Task: estimate the rev-vdW-DF2//r²SCAN+rVV10 result for the removal of one surface atom as NO(g) on TiN(100) surface carrying 8.4 adsorbed oxygen atoms per nm², with no adsorbates beforehand (in-plane supercell area: 0.71 nm2) (remark: not checked against measurements; a rebuilt layer, which a real surface needn't reach; an upper bound; the slab may be too thin).
Answer: removal energy of the most easily removed site found, with surface species providing any ligands 4.61 eV

Task: estimate the r²SCAN+rVV10 result for XeF$_2$ on trimethylsilylated α-cristobalite SiO$_2$(101) (2.4 OSiMe3 and 2.4 OH per nm²) (associative (non-dissociative) adsorption at 0.61 nm⁻²) (remark: distant slab atoms move, so it may depend on the cell's size; one of several forms of this termination; at best metastable, as a reacted form is lower in r2SCAN+rVV10).
Answer: slab deformation energy 0.20 eV, deformation energy of the adsorbate 0.03 eV, interaction energy between the deformed adsorbate and the deformed surface -0.84 eV, E$_{ads}$,nl (nonlocal dispersion part of the adsorption energy) -0.33 eV, change in vibrational zero-point energy (ZPE) due to adsorption 0.02 eV and highest harmonic vibrational frequency of the adsorbate 530 cm-1

Task: estimate the PBE0-D3(BJ)//ωB97X-D3(BJ) result for the gas-phase dissociative ionization e⁻ + Ti(OtBu)2 → Ti(OtBu)⁺ (rearranged) + OtBu + 2 e⁻ (remark: not checked against measurements).
Answer: 0 K thermochemical threshold energy 10.95 eV

Task: estimate the PBEsol + Boltzmann transport result for AuCd-type MoIr (remark: the same calculation in r2SCAN missed its lab check).
Answer: phonon-limited electrical resistivity along a at 373 K 12.3 micro-ohm cm, phonon-limited electrical resistivity along b at 373 K 12.7 micro-ohm cm, electrical resistivity due to phonon scattering at 373 K, current along c 13.3 micro-ohm cm and directionally averaged electron-phonon resistivity at 373 K 12.7 micro-ohm cm

Q: What does r²SCAN-D4/SMD//B3LYP-D4 give for H$_3$O⁺-assisted hydrolysis of the Ge–N bond of Ge(OH)$_3$-NH$_2$ (a model cluster for the oxidized germanium nitride surface) in water (associative attack at 1 molar etchant, with 3 more water molecules included explicitly) (remark: this method missed its lab check)?
A: The Gibbs free energy barrier at 25 °C (largest rise from the reactants or any preceding minimum) is 45.0 kJ mol⁻¹ and the log₁₀(k$_{TST}$/s⁻¹) per bond (25 °C, [etchant] = 1 M) is 4.9.

Q: What does DD-RSH-CAM give for a Re substitutional on Al in alpha-aluminum(III) oxide?
A: The spectral width of the emission at T = 300 K (h⁺ capture, initial q = 0) is 0.79 eV.

Q: What does rev-vdW-DF2 give for the band of the bend of NH bonded to three Al (the higher in wavenumber of 2 such; 2 modes per cell) at the reacting site before the step N-H* + HfCl4 → N-HfCl3* + HCl on AlN(10-10), with one NH2 on each top Al and one H on each top N (0.9 nm² cell)?
A: The harmonic vibrational frequency (intensity-weighted average) is 992 cm-1.

Task: estimate the DFT-HSE06 result for the Si self-interstitial in beta-trisilicon tetranitride (charge -1, spin 1/2, about Cs symmetry, nucleus: Si with 4 N at 1.72 to 1.80 Å, 2.84 Å from the atom with the most spin, mean of 2 alike).
Answer: spin density integrated over the atom's Voronoi cell 0.018 electrons, integrated s spin density inside the atomic PAW sphere 0.001 electrons and d-projected spin magnetization within the atom's PAW sphere 0.003 electrons

Task: estimate the ωB97M-V/C-PCM//B3LYP-D4 result for cleavage of the Si–C bond in SiF$_3$-CH$_3$, a molecular model of low-k organosilicate glass, by the HF$_2$⁻ ion in water (associative attack at 1 molar etchant, with 3 more water molecules included explicitly) (remark: this method missed its lab check).
Answer: Gibbs free energy of the product complex relative to the separated reactants at 25 °C -99.9 kJ mol⁻¹

Task: estimate the ωB97M-V/C-PCM//B3LYP-D4 result for Ge-H scission by F⁻(aq) (SiGe model cluster: Ge(SiH$_3$)F$_2$-H) (associative attack at 1 molar etchant, with 3 more water molecules included explicitly) (remark: this method missed its lab check).
Answer: Gibbs free energy of the reactant complex relative to the separated reactants at 25 °C 29.4 kJ mol⁻¹, ΔG$_{IM}$ relative to the sum of the isolated reactants (adduct intermediate, T = 25 °C) -4.7 kJ mol⁻¹, Gibbs energy of the second transition state relative to the separated reactants (Ge-O forms, Ge-H breaks and 3 H transfers, 25 °C) 130.3 kJ/mol and Gibbs free energy of the product complex relative to the separated reactants at 25 °C -41.1 kJ mol⁻¹

Task: estimate the scalar-relativistic r²SCAN result for an isolated pair of neutral Ar and Pt atoms (lowest electronic state found, the interaction energy over the bare nuclei's repulsion) (remark: not checked against measurements).
Answer: Coulomb screening factor for atoms 0.7 Å apart 0.0220, Coulomb screening factor for atoms 0.8 Å apart 0.0150 and Coulomb screening factor for atoms 0.9 Å apart 0.0102

Q: What does rev-vdW-DF2 give for Cr on Mo's site beside O on S's site in free-standing monolayer 2H-MoS2 (remark: its spin or shape changed in this method; not checked against measurements)?
A: The E$_b$ (neutral pair from neutral constituents, energy cost of separating the pair) is -0.07 eV.

Task: estimate the a collision-limit estimate on ωB97M(2)//PBE0-D3(BJ) result for the gas-phase reaction Ti(CH2tBu)Cl3 → TiCl3 + CH2tBu (remark: not checked against measurements).
Answer: log10 of an upper bound on the high-pressure rate constant in s⁻¹ at 200 °C -4.2, log10 of an upper bound on the high-pressure rate constant in s⁻¹ at 300 °C 0.0 and log10 of an upper bound on the high-pressure rate constant in s⁻¹ at 400 °C 2.9

Q: What does r²SCAN-D4//ωB97X-D3(BJ) give for the reaction TaO$_2$H(g) + e⁻ → Ta(O)H⁺(g) + O⁻(g) + e⁻ (remark: not checked against measurements; a ground state's spin is unsure)?
A: The 0 K thermochemical threshold energy is 13.65 eV.

Task: estimate the r²SCAN+rVV10 result for Y-doped wurtzite Zn$_{0.67}$Mg$_{0.33}$O with Y on 4.17% of cation sites and charge-compensating vacancies on 2.08% of cation sites (zero external stress, random alloy modelled by one Zn$_{29}$Mg$_{16}$Y$_2$O$_{48}$ SQS) (remark: not checked against measurements).
Answer: low-frequency dielectric constant for E ⊥ c, clamped cell 7.35 and static dielectric constant along c at fixed strain 9.41

Task: estimate the r²SCAN+rVV10 result for Y-doped wurtzite AlN with Y on 16.7% of cation sites ((0001) film, equibiaxial strain -2%, one SQS realization, cell contents Al$_{40}$Y$_8$N$_{48}$).
Answer: ECN(Al) 4.0, average bond length of Al 1.891 Å, ECN(Y) 4.0, average bond length of Y 2.188 Å, ECN(N) 3.7 and average bond length of N 1.907 Å

Task: estimate the r²SCAN+rVV10 with HSE06 band edges result for a B substitutional on Sb in zincblende indium monoantimonide (dopant-favourable growth limit, (Δμ_B, Δμ_Sb) = (0, -0.41) eV with respect to the elements) (remark: an unsure finite-size correction; not checked against measurements).
Answer: formation energy at the VBM for charge state -2 2.92 eV and defect formation energy at mid-gap 2.56 eV

Q: What does r²SCAN on r²SCAN+rVV10 geometries give for a surface Ru atom (bonded to O and 9 Ru, and to Cl of the adsorbate; 1.1 Å below the adsorbate-free surface's top heavy atom; one of 2 alike) beside intact adsorbed ZrCl4 on Ru(0001), with a quarter layer of O in hcp hollows (2×2) (coverage 0.99 per nm²)?
A: The initial-state Bader charge of Ru (no core hole) is 0.31 e and the Bader charge of Ru with the core hole (hole charge included) is -0.01 e.

Q: What does r²SCAN with semicore states give for the 28 In atoms in amorphous indium gallium zinc oxide with an atomic ratio of In:Ga:Zn = 2:2:1 (defect-free, melt-quenched sample 8) (remark: such values missed their lab check, which had only other elements; a learned potential made the glass)?
A: The absolute indium-115 quadrupolar coupling C_Q averaged over all indium atoms is 220 MHz, the mean abs(C_Q) of ¹¹⁵In (10 sites, In–O CN = 5) is 222 MHz and the mean abs(C_Q) of ¹¹⁵In (17 sites, In–O CN = 6) is 211 MHz.

Q: What does rev-vdW-DF2 give for the reaction HCHO* → HCO* + H* on Si-terminated PtSi(011) (axes b < a < c)?
A: The C-H bond length in the transition state (breaking bond) is 1.68 Å, the imaginary frequency of the transition state (magnitude, rigid slab) is 819 cm-1, the transition-state net Bader charge of the adsorbate is -1.14 e and the ΔZPE‡ (forward) is -0.16 eV.

Task: estimate the ωB97M-V//ωB97X-D3(BJ) result for the gas-phase dissociative ionization e⁻ + Zr(NEtMe)4 → Zr(NEtMe)3⁺ (rearranged) + NEtMe + 2 e⁻ (remark: not checked against measurements).
Answer: 0 K thermochemical threshold energy 8.59 eV

Task: estimate the HSE06 on r²SCAN geometries result for an O atom (bonded to 1 In, 1 Ga and 2 Zn at 1.88 to 2.23 Å) in amorphous In-Ga-Zn oxide (In:Ga:Zn = 2:1:1) (defect-free, quenched sample 5) (remark: such values missed their lab check; a learned potential made the glass; the sign means little, as η is near 1).
Answer: ¹⁷O quadrupole coupling constant (C_Q) 1.28 MHz

Task: estimate the ωB97M-V/SMD//B3LYP-D4 with no outer waters result for the uncharged aqueous species [Ru(HO$_2$)$_2$(OH)$_2$(H$_2$O)$_2$] (octahedral, triplet, ligand bound by 2 O, protonated at O ×2; ligand, in any protonation state: peroxide).
Answer: q$_{IAO}$(Ru) 1.60 e, IAO ligand charge q(HO$_2$), mean per ligand -0.44 e, average net charge per OH⁻ ligand from IAO population analysis -0.51 e, mean IAO fragment charge per aquo ligand 0.15 e, most positive IAO partial charge among the hydrogen atoms 0.439 e and atomic spin population of ruthenium 1.57

Q: What does HSE06 on r²SCAN geometries give for Co migration by the vacancy mechanism in TaC [Fm-3m] (on Ta's site, paired with a vacancy of Ta) (remark: not checked against measurements; a hybrid on so coarse a k-mesh is unreliable in a metal; activation energies built on it missed their lab check)?
A: The migration barrier in all three dimensions is 4.50 eV.

Task: estimate the B3LYP-D4/C-PCM with no outer waters result for the [Ir(OH)$_6$]³⁻ trianion in the aqueous phase (singlet state, octahedral geometry).
Answer: bond length r(O-H) at the H bearing the most positive charge 0.969 Å, zero-point energy (ZPE) 197.0 kJ mol⁻¹, harmonic wavenumber of the Ir–ligand breathing mode (symmetric stretch) 472 cm-1 and ligancy of Ir 6

Task: estimate the harmonic transition-state theory on optB88-vdW//rev-vdW-DF2 result for cyclo[CH$_2$CHCHCHCHCHCHCH]* → cyclo[CCHCH$_2$CHCHCHCHCH]* + H* on Cu(111) (remark: the same calculation in rev-vdW-DF2 missed its lab check on barriers).
Answer: decadic logarithm of the forward rate coefficient in s⁻¹ at 200 °C -1.6, decadic logarithm of the forward rate coefficient in s⁻¹ at 300 °C 1.1, decadic logarithm of the forward rate coefficient in s⁻¹ at 400 °C 2.9 and log10 of the site-normalized backward rate constant in s⁻¹ at unit coverages, 300 °C 7.7

Q: What does binary-encounter-Bethe (BEB) theory on Hartree-Fock orbitals with an ωB97M-V threshold give for gaseous SbH2Ph (name: dihydrido(phenyl)antimony) (remark: not checked against measurements)?
A: The total electron-impact ionization cross section at 70 eV is 17.9 Å², the total electron-impact ionization cross section at 100 eV is 17.0 Å², the total electron-impact ionization cross section at 200 eV is 13.1 Å², the total electron-impact ionization cross section at 500 eV is 7.50 Å² and the total electron-impact ionization cross section at 1000 eV is 4.50 Å².

Task: estimate the rev-vdW-DF2//r²SCAN+rVV10 result for SnCl$_4$ adsorbed on OH-terminated amorphous HfO$_2$ (6.7 OH nm⁻²) (associative (non-dissociative) adsorption at 0.84 nm⁻²) (remark: not checked against measurements; one small patch, and a learned potential made the glass).
Answer: binding energy to the surface (negative if bound) -1.75 eV

Task: estimate the LDA on r²SCAN+rVV10 geometries result for an unsupported w-GaN(10$\bar{1}$0) film (P6_3mc, 6 cation layers) (2×1 supercell, 3 H$_2$O adsorbed on each surface per 33 Å² cell) (remark: the same calculation in r2SCAN+rVV10 missed its lab check).
Answer: specific surface energy (mean of both faces, relative to the crystal and free H2O at 0 K) -1.16 J/m² and [E(slab + n H$_2$O) − E(bare slab) − n E(H$_2$O)]/n -2.113 eV

Q: What does LC-ωPBE-D3(BJ)/SMD//B3LYP-D4 give for the reaction of H$_2$O$_2$ with GeH$_2$F(GeH$_3$) in water to give H$_2$O and GeH$_2$F(OGeH$_3$) (un-ionized molecules at 1 M in pure water, without explicit solvation) (remark: checked against only a few measurements)?
A: The reaction free energy at 25 °C is -365.5 kJ mol⁻¹.

Q: What does rev-vdW-DF2 give for Mo(HBr)NBr bound to the (001) face of β-Mo$_2$N terminated by both molybdenum and nitrogen (remark: this method missed its lab check; some starts fell apart, so it may be short-lived)?
A: The ΔE$_f$ [Mo(s), HBr(g), NH$_3$(g), H$_2$(g) reference] is -1.73 eV.

Q: What does ωB97M-V//ωB97X-D3(BJ) give for the gas-phase dissociation HfF4(thf)⁻ → HfF4⁻ + THF (thf: tetrahydrofuran) (remark: not checked against measurements; the ion is at best metastable; a dipole-bound anion wouldn't show in this basis)?
A: The dissociation energy (T = 0 K) is 0.27 eV.